Relaxed structures from a DFT study of Cu on Si's site at the Si core of the Frank partial of vacancy type in SiC (P63mc)

They can include metastable forms and reference structures, such as a clean host or a free molecule. Learned potentials proposed many of the starting structures, and made any amorphous part.

The defect in the dipole's cell (C360CuSi359, charge -1), relaxed in r2SCAN:
720
Lattice="15.9459 -19.0004 0.0069 16.0182 19.0004 0.1043 0 0 12.3107" pbc="T T T"
C 14.194 -6.485 0.039
Si 15.979 -5.931 0.049
Si 24.8 -8.036 0.066
C 19.475 -6.555 0.051
C 24.801 -6.165 0.071
Si 21.229 -5.877 0.058
C 16.027 -4.06 0.068
C 21.235 -4.019 0.066
C 10.709 -3.705 0.052
Si 17.79 -3.441 0.063
Si 12.548 -3.335 0.075
Si 22.971 -3.349 0.104
C 17.866 -1.567 0.068
C 12.691 -1.509 0.142
Si 16.129 -0.936 0.092
Si 21.31 -0.936 0.075
C 16.127 0.93 0.093
Si 14.392 1.55 0.143
C 8.989 2.863 0.108
C 14.297 3.409 0.119
Si 26.527 3.36 0.132
Si 10.735 3.745 0.131
Si 16.036 4.055 0.095
C 26.587 5.285 0.121
C 10.69 5.603 0.099
Si 7.117 5.744 0.061
C 16.013 5.928 0.086
Si 23.08 6.327 0.102
Si 12.459 6.375 0.096
Si 17.775 6.568 0.078
C 7.127 7.652 0.061
C 12.469 8.253 0.084
Si 10.66 8.684 0.08
Si 15.993 9.077 0.078
C 10.663 10.565 0.07
C 23.068 -1.494 0.164
Si 10.98 -0.869 0.202
C 28.11 -0.306 0.153
C 24.686 3.125 0.179
C 11.045 0.919 0.258
Si 9.224 1.023 0.379
Si 24.306 1.348 0.462
Si 6.352 0.23 1.224
C 7.999 -3.318 1.406
Si 4.457 -2.307 1.432
C 4.494 -0.358 1.361
C 16.779 -16.756 1.501
C 18.616 -14.203 1.53
C 13.228 -14.036 1.533
Si 15.026 -13.492 1.533
Si 20.404 -13.521 1.549
C 9.728 -11.082 1.542
Si 13.285 -10.821 1.548
C 7.944 -8.383 1.513
Si 11.514 -8.143 1.545
C 6.166 -5.674 1.484
Si 7.97 -5.223 1.467
C 2.631 -2.905 1.468
Si 0.783 0.317 1.47
Si 22.116 1.536 1.482
C 6.349 2.284 1.479
Si 2.658 2.873 1.486
C 15.04 -11.57 1.55
C 20.401 -11.591 1.572
Si 18.606 -11.001 1.562
C 18.596 -9.1 1.575
C 13.265 -8.927 1.558
C 23.925 -8.749 1.603
Si 16.828 -8.46 1.571
Si 22.118 -8.311 1.591
C 16.84 -6.57 1.586
C 22.116 -6.445 1.598
C 11.519 -6.261 1.555
Si 18.606 -5.943 1.591
Si 13.338 -5.83 1.579
Si 23.868 -5.722 1.615
C 18.636 -4.071 1.603
C 13.396 -3.98 1.611
C 23.843 -3.91 1.63
Si 15.18 -3.418 1.611
Si 20.385 -3.416 1.605
Si 9.817 -3.01 1.594
Si 25.49 -2.974 1.618
C 29.114 -2.944 1.621
C 15.275 -1.553 1.636
C 20.455 -1.557 1.609
Si 18.711 -0.94 1.611
C 30.904 -0.31 1.612
Si 27.2 0.514 1.621
C 18.677 0.926 1.584
Si 16.949 1.562 1.628
C 27.358 2.522 1.646
Si 29.177 3.019 1.628
Si 8.037 3.306 1.623
C 16.896 3.438 1.632
C 22.072 3.384 1.613
Si 18.643 4.055 1.613
C 8.03 5.216 1.61
C 13.374 5.84 1.636
C 18.644 5.93 1.617
Si 9.778 6.096 1.632
Si 15.128 6.535 1.626
Si 20.419 6.506 1.616
C 9.798 7.98 1.62
Si 7.983 8.373 1.602
C 15.124 8.421 1.618
C 20.42 8.389 1.616
Si 23.993 8.727 1.632
Si 13.33 8.943 1.621
Si 18.658 9.075 1.614
C 13.318 10.842 1.612
C 18.643 10.973 1.607
Si 11.51 11.307 1.606
Si 22.202 11.416 1.608
Si 16.859 11.631 1.609
C 11.493 13.225 1.602
C 16.844 13.551 1.602
Si 13.22 14.096 1.609
Si 18.639 14.172 1.591
Si 14.971 16.754 1.601
Si 24.2 -1.118 1.669
Si 13.549 -0.914 1.675
C 13.57 0.927 1.699
C 11.681 3.321 1.679
Si 23.865 3.823 1.686
Si 13.412 3.989 1.658
C 23.927 5.665 1.663
Si 25.75 6.021 1.651
C 9.951 -1.178 1.773
C 25.245 0.444 1.788
Si 11.83 1.507 1.77
C 8.766 -0.069 2.029
C 7.286 -0.562 2.603
Si 7.181 -2.51 2.901
Si 3.564 0.303 2.937
Si 15.868 -16.104 3.047
C 8.833 -5.948 3.025
Si 5.313 -4.948 3.016
C 5.348 -3.004 2.978
C 1.726 -0.328 2.99
C 21.245 0.911 3.028
C 3.586 2.235 3.014
Si 5.402 2.906 3.029
C 14.039 -16.695 3.06
C 15.912 -14.175 3.068
Si 17.709 -13.56 3.073
Si 12.379 -13.3 3.075
C 17.716 -11.639 3.096
C 12.382 -11.381 3.084
Si 15.941 -10.972 3.092
Si 21.264 -10.889 3.119
Si 10.637 -10.563 3.079
C 15.934 -9.075 3.105
C 21.251 -9.001 3.125
C 10.601 -8.671 3.08
Si 14.177 -8.365 3.1
Si 19.472 -8.439 3.118
Si 24.801 -8.045 3.148
Si 8.847 -7.847 3.051
C 19.478 -6.551 3.129
C 14.194 -6.486 3.116
Si 15.979 -5.931 3.126
Si 21.235 -5.872 3.136
Si 10.66 -5.569 3.092
C 16.026 -4.06 3.147
C 21.248 -4.007 3.142
C 10.709 -3.705 3.13
Si 17.789 -3.441 3.143
Si 21.347 -0.921 3.126
Si 19.52 1.55 3.11
Si 21.239 4.001 3.149
C 5.383 4.869 3.08
Si 7.117 5.744 3.138
C 7.127 7.651 3.138
C 10.666 10.562 3.147
C 21.304 10.846 3.148
C 15.976 10.977 3.149
Si 19.539 11.585 3.145
C 14.15 13.487 3.146
C 19.531 13.504 3.131
Si 15.93 14.185 3.141
C 15.909 16.111 3.135
Si 17.729 16.748 3.112
C 24.802 -6.179 3.153
Si 26.522 -5.263 3.153
Si 12.548 -3.334 3.153
Si 22.989 -3.324 3.164
C 26.489 -3.337 3.157
Si 28.161 -2.329 3.158
C 17.86 -1.568 3.153
C 12.691 -1.508 3.22
C 23.144 -1.424 3.197
Si 16.126 -0.935 3.174
C 28.043 -0.273 3.194
Si 29.955 0.346 3.156
C 16.121 0.93 3.18
Si 14.388 1.55 3.226
C 8.989 2.863 3.186
C 24.695 3.089 3.219
Si 26.547 3.316 3.184
C 14.295 3.41 3.198
C 19.485 3.422 3.152
Si 10.735 3.745 3.209
Si 16.034 4.056 3.175
C 26.597 5.249 3.183
C 10.69 5.603 3.177
C 16.013 5.928 3.165
C 21.273 5.859 3.163
Si 23.073 6.336 3.19
Si 12.46 6.373 3.173
Si 17.774 6.569 3.158
C 23.075 8.21 3.174
C 12.47 8.25 3.162
C 17.771 8.461 3.154
Si 10.662 8.681 3.157
Si 21.321 8.956 3.158
Si 15.993 9.076 3.156
Si 14.176 11.552 3.15
Si 10.98 -0.869 3.28
C 11.046 0.919 3.337
Si 24.48 1.263 3.434
Si 9.225 1.023 3.457
Si 6.353 0.23 4.302
C 4.496 -0.358 4.438
Si 7.97 -5.223 4.545
C 7.999 -3.318 4.484
C 2.633 -2.905 4.544
Si 4.458 -2.307 4.509
Si 0.79 0.318 4.543
Si 22.169 1.509 4.504
C 16.784 -16.756 4.578
C 18.617 -14.203 4.607
C 13.233 -14.037 4.612
Si 15.03 -13.491 4.611
Si 20.404 -13.522 4.627
C 15.041 -11.57 4.628
C 9.73 -11.095 4.614
Si 18.607 -11 4.639
Si 13.285 -10.822 4.625
C 13.266 -8.927 4.634
Si 16.829 -8.459 4.648
C 7.946 -8.384 4.592
Si 11.515 -8.141 4.622
C 11.519 -6.26 4.632
C 6.166 -5.674 4.562
C 6.349 2.285 4.557
Si 2.661 2.874 4.563
C 20.401 -11.592 4.65
C 18.597 -9.099 4.652
C 23.925 -8.753 4.682
Si 22.119 -8.311 4.668
C 16.842 -6.569 4.663
C 22.117 -6.443 4.675
Si 18.608 -5.94 4.668
Si 13.338 -5.829 4.656
Si 23.868 -5.716 4.688
C 18.643 -4.067 4.679
C 13.396 -3.98 4.688
C 23.843 -3.896 4.699
Si 15.179 -3.417 4.689
Si 20.394 -3.409 4.677
Si 9.817 -3.01 4.672
Si 25.497 -2.977 4.697
C 29.115 -2.942 4.692
C 15.272 -1.553 4.716
C 20.485 -1.549 4.67
Si 18.727 -0.94 4.683
C 30.902 -0.311 4.683
C 18.69 0.925 4.663
Si 16.958 1.561 4.709
C 27.37 2.52 4.725
Si 29.19 3.02 4.71
Si 8.037 3.306 4.7
C 16.896 3.437 4.713
C 22.095 3.357 4.67
Si 23.886 3.791 4.748
Si 13.413 3.989 4.738
Si 18.642 4.054 4.696
C 8.029 5.216 4.688
C 23.935 5.643 4.733
C 13.374 5.839 4.715
C 18.642 5.93 4.698
Si 25.758 6.002 4.722
Si 9.778 6.096 4.71
Si 15.129 6.534 4.706
Si 20.416 6.51 4.701
C 9.799 7.979 4.698
Si 7.983 8.37 4.681
C 15.126 8.419 4.697
C 20.418 8.391 4.698
Si 23.995 8.726 4.71
Si 13.331 8.94 4.699
Si 18.656 9.076 4.693
C 13.321 10.836 4.69
C 18.643 10.973 4.685
Si 11.512 11.299 4.687
Si 22.202 11.415 4.686
Si 16.859 11.63 4.686
C 11.498 13.213 4.686
C 16.845 13.55 4.678
Si 13.222 14.086 4.685
Si 18.64 14.172 4.668
Si 14.976 16.75 4.675
Si 24.227 -1.105 4.758
Si 13.548 -0.914 4.755
Si 27.2 0.522 4.766
C 13.571 0.927 4.781
Si 11.831 1.507 4.85
C 11.681 3.321 4.758
C 9.951 -1.178 4.851
C 25.269 0.453 4.92
C 8.765 -0.07 5.107
C 7.286 -0.562 5.681
Si 7.181 -2.51 5.979
Si 3.565 0.302 6.014
C 14.048 -16.694 6.14
Si 15.873 -16.103 6.127
C 15.915 -14.174 6.146
Si 8.848 -7.846 6.129
C 8.833 -5.947 6.102
Si 5.313 -4.947 6.094
C 5.348 -3.003 6.056
C 1.726 -0.328 6.065
C 21.284 0.912 6.093
C 3.586 2.235 6.093
Si 5.401 2.906 6.107
Si 17.711 -13.56 6.15
Si 12.385 -13.296 6.154
C 17.717 -11.639 6.173
C 12.385 -11.378 6.163
Si 15.942 -10.971 6.17
Si 21.264 -10.889 6.197
Si 10.638 -10.561 6.152
C 15.935 -9.074 6.182
C 21.251 -9.001 6.202
C 10.602 -8.669 6.155
Si 14.178 -8.364 6.177
Si 19.472 -8.439 6.195
Si 24.801 -8.045 6.223
C 19.479 -6.55 6.206
C 14.195 -6.485 6.193
C 24.803 -6.178 6.225
Si 15.98 -5.93 6.203
Si 21.236 -5.87 6.213
Si 10.66 -5.569 6.17
Si 26.524 -5.264 6.233
C 16.028 -4.06 6.223
C 21.251 -4.004 6.217
C 10.708 -3.705 6.208
Si 17.791 -3.44 6.219
Si 12.547 -3.334 6.231
Si 22.994 -3.322 6.241
C 26.494 -3.335 6.237
Si 28.176 -2.338 6.24
C 17.867 -1.566 6.223
Si 16.131 -0.936 6.25
Si 21.361 -0.918 6.198
Si 29.976 0.345 6.237
Si 19.552 1.547 6.181
C 19.5 3.418 6.226
Si 21.261 3.982 6.218
C 5.383 4.87 6.158
Si 7.117 5.744 6.216
C 21.281 5.846 6.235
C 16.014 5.927 6.245
Si 17.775 6.567 6.238
C 7.127 7.651 6.217
C 23.078 8.203 6.248
C 12.47 8.251 6.24
C 17.771 8.459 6.233
Si 10.662 8.681 6.236
Si 21.323 8.953 6.237
Si 15.994 9.075 6.235
C 10.666 10.561 6.227
C 21.305 10.845 6.226
C 15.977 10.975 6.227
Si 14.177 11.549 6.227
Si 19.539 11.584 6.222
C 14.153 13.481 6.221
C 19.531 13.504 6.209
Si 15.931 14.183 6.217
C 15.912 16.108 6.208
Si 17.73 16.747 6.188
C 12.689 -1.509 6.298
C 23.158 -1.424 6.273
C 28.098 -0.275 6.252
C 16.135 0.929 6.262
Si 14.396 1.55 6.307
C 8.989 2.864 6.264
C 24.716 3.086 6.295
Si 26.562 3.32 6.269
C 14.298 3.409 6.278
Si 10.734 3.745 6.287
Si 16.037 4.054 6.256
C 26.605 5.253 6.258
C 10.69 5.603 6.255
Si 23.08 6.325 6.263
Si 12.459 6.374 6.252
Si 10.979 -0.869 6.359
C 11.044 0.919 6.415
Si 9.223 1.023 6.535
Si 24.509 1.264 6.542
Si 6.352 0.23 7.38
C 4.493 -0.358 7.517
C 6.165 -5.674 7.64
Si 7.97 -5.223 7.623
C 7.999 -3.318 7.562
C 2.631 -2.905 7.623
Si 4.457 -2.307 7.587
Si 0.791 0.315 7.622
Si 22.223 1.5 7.574
C 6.348 2.284 7.635
Si 2.658 2.873 7.644
C 16.78 -16.757 7.66
C 18.617 -14.203 7.686
C 13.237 -14.031 7.691
Si 15.032 -13.49 7.69
Si 20.404 -13.521 7.705
C 15.044 -11.568 7.705
C 20.401 -11.591 7.729
C 9.728 -11.079 7.686
Si 18.606 -11.001 7.718
Si 13.289 -10.815 7.701
C 18.597 -9.1 7.73
C 13.267 -8.923 7.71
Si 16.828 -8.459 7.726
C 7.944 -8.382 7.668
Si 22.118 -8.311 7.745
Si 11.514 -8.142 7.699
C 16.842 -6.569 7.74
C 11.519 -6.26 7.709
Si 18.608 -5.941 7.746
Si 13.338 -5.83 7.734
C 20.476 -1.547 7.735
C 18.729 0.925 7.748
C 22.115 3.347 7.745
Si 18.639 14.172 7.746
C 23.925 -8.749 7.761
C 22.116 -6.445 7.751
Si 23.869 -5.723 7.761
C 18.642 -4.068 7.755
C 13.396 -3.981 7.766
C 23.845 -3.912 7.768
Si 15.18 -3.418 7.765
Si 20.392 -3.411 7.752
Si 9.817 -3.01 7.75
Si 25.495 -2.98 7.779
C 29.127 -2.969 7.762
C 15.275 -1.554 7.791
Si 24.229 -1.113 7.849
Si 13.549 -0.915 7.832
Si 18.728 -0.941 7.755
C 30.92 -0.317 7.758
Si 16.98 1.56 7.79
C 27.381 2.528 7.81
Si 29.193 3.02 7.793
Si 8.037 3.306 7.779
C 11.681 3.321 7.835
C 16.907 3.436 7.791
Si 23.906 3.786 7.82
Si 13.412 3.989 7.815
Si 18.656 4.048 7.773
C 8.029 5.216 7.766
C 23.941 5.642 7.807
C 13.373 5.84 7.793
C 18.648 5.925 7.776
Si 25.757 6.028 7.789
Si 9.777 6.096 7.788
Si 15.127 6.535 7.783
Si 20.424 6.497 7.777
C 9.798 7.98 7.776
Si 7.983 8.373 7.759
C 15.124 8.421 7.775
C 20.422 8.383 7.775
Si 23.995 8.728 7.784
Si 13.33 8.943 7.777
Si 18.659 9.073 7.771
C 13.319 10.841 7.768
C 18.644 10.972 7.763
Si 11.51 11.305 7.769
Si 22.203 11.416 7.763
Si 16.86 11.63 7.764
C 11.495 13.222 7.77
C 16.844 13.55 7.757
Si 13.227 14.083 7.76
Si 14.978 16.744 7.751
C 9.95 -1.178 7.929
Si 27.27 0.467 7.853
C 13.57 0.926 7.856
Si 11.83 1.507 7.926
C 25.358 0.4 7.973
C 8.764 -0.07 8.185
C 7.285 -0.562 8.759
C 5.347 -3.003 9.134
Si 7.18 -2.51 9.056
C 1.722 -0.328 9.148
Si 3.561 0.302 9.094
C 14.026 -16.709 9.225
Si 15.857 -16.111 9.21
C 15.91 -14.177 9.225
Si 17.708 -13.562 9.229
Si 12.392 -13.275 9.229
C 12.391 -11.363 9.239
Si 15.942 -10.971 9.248
Si 10.638 -10.561 9.231
C 10.601 -8.67 9.234
Si 8.847 -7.846 9.206
C 8.833 -5.947 9.18
Si 10.66 -5.569 9.247
Si 5.312 -4.947 9.172
C 28.153 -0.402 9.246
C 21.387 0.907 9.204
C 3.585 2.235 9.171
Si 5.401 2.906 9.185
C 5.382 4.869 9.236
C 17.716 -11.64 9.251
Si 21.264 -10.887 9.276
C 15.934 -9.073 9.26
C 21.252 -8.998 9.282
Si 14.178 -8.363 9.255
Si 19.471 -8.44 9.274
Si 24.799 -8.037 9.305
C 19.476 -6.554 9.284
C 14.194 -6.485 9.271
C 24.8 -6.166 9.308
Si 15.98 -5.931 9.281
Si 21.231 -5.876 9.289
Si 26.518 -5.243 9.319
C 16.028 -4.06 9.3
C 21.241 -4.017 9.293
C 10.709 -3.705 9.285
Si 17.792 -3.441 9.295
Si 12.548 -3.335 9.308
Si 22.981 -3.349 9.301
C 26.485 -3.308 9.325
Si 28.188 -2.323 9.3
C 17.868 -1.568 9.298
C 23.093 -1.493 9.302
Si 16.131 -0.937 9.325
Si 21.345 -0.937 9.264
Si 29.953 0.31 9.316
C 16.131 0.928 9.33
Si 19.599 1.545 9.271
C 8.989 2.863 9.341
C 19.516 3.413 9.307
Si 26.58 3.425 9.336
Si 21.281 3.963 9.3
Si 16.038 4.055 9.33
C 26.606 5.318 9.318
C 10.689 5.603 9.333
Si 7.116 5.744 9.294
C 21.289 5.832 9.316
C 16.014 5.928 9.321
Si 23.085 6.324 9.336
Si 12.458 6.375 9.329
Si 17.775 6.567 9.313
C 7.127 7.652 9.295
C 23.08 8.203 9.324
C 12.469 8.253 9.318
C 17.77 8.459 9.309
Si 10.66 8.684 9.314
Si 21.325 8.954 9.312
Si 15.993 9.077 9.311
C 10.663 10.565 9.305
C 21.306 10.845 9.303
C 15.976 10.977 9.305
Si 14.176 11.554 9.307
Si 19.54 11.585 9.3
C 14.151 13.488 9.304
C 19.53 13.504 9.287
Si 15.93 14.185 9.297
C 15.91 16.11 9.29
Si 17.727 16.748 9.268
C 12.69 -1.51 9.375
Si 10.979 -0.869 9.436
Si 14.395 1.55 9.378
C 24.741 3.09 9.357
C 14.298 3.409 9.353
Si 10.734 3.745 9.364
C 11.044 0.919 9.492
Si 9.223 1.023 9.612
Si 25.128 1.299 9.622
Si 6.351 0.23 10.458
C 7.999 -3.318 10.639
C 4.493 -0.358 10.595
C 16.778 -16.758 10.737
C 7.945 -8.383 10.746
C 6.165 -5.674 10.717
Si 7.97 -5.223 10.7
C 2.631 -2.905 10.701
Si 4.456 -2.307 10.665
Si 0.779 0.315 10.704
C 6.349 2.284 10.713
Si 2.656 2.872 10.72
C 18.615 -14.204 10.763
C 13.229 -14.026 10.767
Si 15.026 -13.49 10.768
Si 20.403 -13.522 10.783
C 15.043 -11.567 10.784
C 20.4 -11.591 10.806
C 9.728 -11.083 10.77
Si 18.605 -11.002 10.795
Si 13.288 -10.815 10.782
C 18.596 -9.101 10.807
C 13.266 -8.922 10.791
C 23.925 -8.748 10.838
Si 16.827 -8.46 10.804
Si 22.122 -8.303 10.824
Si 11.514 -8.142 10.778
C 16.84 -6.57 10.818
C 22.123 -6.431 10.83
C 11.519 -6.26 10.787
Si 18.606 -5.942 10.823
Si 13.338 -5.83 10.812
Si 23.877 -5.688 10.845
C 18.64 -4.069 10.834
C 13.396 -3.981 10.843
Si 15.181 -3.418 10.843
Si 20.392 -3.415 10.832
Si 9.817 -3.01 10.828
C 20.478 -1.551 10.822
Si 18.725 -0.943 10.834
C 30.902 -0.317 10.849
Cu 27.28 0.657 10.765
C 18.708 0.923 10.805
Si 22.197 1.452 10.786
C 22.129 3.312 10.842
Si 18.652 4.05 10.845
C 8.029 5.216 10.844
C 18.647 5.926 10.849
Si 20.423 6.502 10.847
Si 7.982 8.374 10.836
C 20.421 8.386 10.848
Si 18.658 9.074 10.846
C 13.319 10.842 10.846
C 18.644 10.972 10.84
Si 11.511 11.308 10.844
Si 22.203 11.416 10.841
Si 16.859 11.632 10.842
C 11.496 13.223 10.843
C 16.844 13.551 10.836
Si 13.221 14.1 10.844
Si 18.639 14.172 10.824
Si 14.971 16.751 10.835
C 23.853 -3.854 10.857
Si 25.493 -2.863 10.856
C 29.117 -2.942 10.852
C 15.275 -1.554 10.867
Si 23.963 -1.075 10.903
Si 13.549 -0.915 10.908
C 13.57 0.926 10.931
Si 16.968 1.56 10.854
C 27.301 2.704 10.897
Si 29.155 3.014 10.875
Si 8.037 3.306 10.856
C 11.681 3.321 10.912
C 16.903 3.436 10.864
Si 23.909 3.781 10.899
Si 13.412 3.99 10.891
C 23.938 5.637 10.88
C 13.373 5.84 10.869
Si 25.756 6.022 10.879
Si 9.777 6.097 10.865
Si 15.128 6.536 10.859
C 9.798 7.98 10.854
C 15.124 8.421 10.852
Si 23.995 8.728 10.863
Si 13.329 8.944 10.854
C 9.95 -1.178 11.006
C 24.007 0.752 10.999
Si 11.83 1.507 11.002
C 8.765 -0.07 11.262
C 7.285 -0.562 11.836
Si 7.18 -2.511 12.134
Si 5.313 -4.947 12.249
C 5.348 -3.003 12.212
C 1.721 -0.328 12.225
Si 3.561 0.302 12.171
C 3.585 2.235 12.247
C 14.029 -16.698 12.295
Si 15.857 -16.107 12.28
C 15.91 -14.176 12.301
Si 17.707 -13.561 12.306
Si 12.374 -13.292 12.309
C 17.716 -11.64 12.329
C 12.384 -11.374 12.317
Si 15.941 -10.972 12.326
Si 10.636 -10.562 12.313
C 15.934 -9.074 12.339
C 10.601 -8.67 12.313
Si 14.177 -8.364 12.334
Si 8.847 -7.847 12.284
C 8.833 -5.947 12.258
Si 10.66 -5.569 12.325
C 21.238 0.902 12.29
Si 19.522 1.547 12.348
Si 5.401 2.905 12.263
C 5.382 4.869 12.313
Si 17.726 16.748 12.346
Si 21.264 -10.887 12.351
C 21.252 -8.998 12.356
Si 19.47 -8.441 12.35
Si 26.518 -5.238 12.38
C 26.483 -3.297 12.383
Si 28.173 -2.281 12.395
Si 29.923 0.334 12.394
C 19.497 3.418 12.381
Si 21.259 3.984 12.373
C 21.28 5.846 12.384
C 23.079 8.204 12.402
C 17.771 8.46 12.386
Si 21.324 8.954 12.388
C 21.305 10.845 12.38
C 15.976 10.978 12.382
Si 14.175 11.555 12.384
Si 19.539 11.585 12.377
C 14.15 13.49 12.382
C 19.53 13.504 12.365
Si 15.929 14.187 12.375
C 15.908 16.111 12.37
